Simulation summary

crystal, case, method, remark, "Be segregation energy from the middle of the slab, negative values favourable [eV per Be]"
a free-standing (001) film of 6 cation layers cut from monoclinic (P21/c) HfO2, "2×1 cell, bare, doped with 1 Be for Hf and 1 O vacancy per 53 Å² cell, dopants in the outermost cation layer", r2SCAN+rVV10, this method missed its lab check; the doped film is only metastable with the dopants in the middle, -2.622